[HSE06 on r²SCAN+rVV10 geometries] Al in place of Zr paired with a vacancy of O at the 180° domain wall on (010) in polar orthorhombic (Pca21) ZrO2, with the tetragonal pattern reversed and the polar layers in register, which is locally Pbca, charge +1, defect at (0, 0, 0) and (-0.25, -0.25, -0.25) of the non-polar parent's cell, 3-fold O site, one defect per 54 Å² of wall (remark: not checked against measurements; the defect partly reverses its neighbours; the defect changes its form as the wall passes; uncorrected for its images' field, which can attract the wall): absolute difference in defect energy between the two domains = 0.365 eV
[LDA on r²SCAN+rVV10 geometries] Si substituting for Hf paired with an O vacancy at the 180° domain wall on (100) in polar orthorhombic (Pca2₁) HfO₂, tetragonal pattern reversed, polar layers in register, charge 0, defect at (0, 0, 0) and (0.25, -0.25, 0.25) in the non-polar parent cell, 3-fold O site, one defect per 51 Å² of wall (remark: not checked against measurements; the defect partly reverses its neighbours): absolute difference in defect energy between the two domains = 0.023 eV